Simulation summary

HoTaB4 (holmium tantalum boride) [P6/mmm, no. 191] by r2SCAN meta-GGA → resistivity at 300 K of a square wire 8 nm wide in r2SCAN 22.2 μΩ cm
Lu2SnN (lutetium tin nitride) [P6_3/mmc, no. 194] by r2SCAN meta-GGA → resistivity at 300 K of a square wire 8 nm wide in r2SCAN 28.0 μΩ cm
C14 WBe2 [P6_3/mmc, no. 194] by r2SCAN meta-GGA → resistivity at 300 K of a square wire 8 nm wide in r2SCAN 40.6 μΩ cm
Hf3CuBe2Ge3 [P-62m] by r2SCAN meta-GGA → resistivity at 300 K of a square wire 8 nm wide in r2SCAN 35.9 μΩ cm
Li2PtSb (lithium platinum antimonide) [F-43m, no. 216] by r2SCAN meta-GGA → resistivity at 300 K of a square wire 8 nm wide in r2SCAN 29.1 μΩ cm
ZrIn2 [I41/amd] by r2SCAN meta-GGA → resistivity at 300 K of a square wire 8 nm wide in r2SCAN 48.1 μΩ cm
HfZr3Tl2C2 (hafnium zirconium thallium carbide) [P3m1, no. 156] by r2SCAN meta-GGA → resistivity at 300 K of a square wire 8 nm wide in r2SCAN 21.1 μΩ cm
Hf2GaC (hafnium gallium carbide) [P6_3/mmc, no. 194] by r2SCAN meta-GGA → resistivity at 300 K of a square wire 8 nm wide in r2SCAN 24.9 μΩ cm
Tb2BeAl2B7 (terbium beryllium aluminum boride) [Amm2, no. 38] by r2SCAN meta-GGA → resistivity at 300 K of a square wire 8 nm wide in r2SCAN 14.4 μΩ cm
Ni3ZnN [Pm-3m] by r2SCAN meta-GGA → resistivity at 300 K of a square wire 8 nm wide in r2SCAN 75.0 μΩ cm
LaSc2O4 (lanthanum scandium oxide) [Cmcm, no. 63] by r2SCAN meta-GGA → resistivity at 300 K of a square wire 8 nm wide in r2SCAN 36.3 μΩ cm
W7N (tungsten nitride) [Amm2, no. 38] by r2SCAN meta-GGA → resistivity at 300 K of a square wire 8 nm wide in r2SCAN 22.5 μΩ cm